DFT results

## a free-standing (011) film of 8 cation layers cut from polar orthorhombic (Pca21) ZrO2, polar axis c, at -1.5% biaxial strain, with 1 × (OH⁻ added on the positive face and H⁺ added on the negative face) per 37 Å² cell
HSE06 on r2SCAN+rVV10 geometries results
remark: not checked against measurements; the bare film is only metastable; sensitive to the arrangement of H
IE shift vs. bare film (from bulk E$_v$, avg. of both faces): 0.23 eV